Calculated properties

DD-RSH-CAM run on diamond (C), interstitial tungsten (remark: a lower state may be missing; not converged with the cell's size; this method missed its lab check on levels) finished: zero phonon line (electron capture at charge +1) = 4.50 eV, relaxation energy (electron capture at charge +1) = 0.43 eV, mean phonon energy (electron capture at charge +1) = 102 meV, lower bound on the Huang Rhys factor (electron capture at charge +1) = 4.3, classical barrier to nonradiative capture (electron capture at charge +1) = 9.54 eV, emission peak if radiative (electron capture at charge +1) = 4.07 eV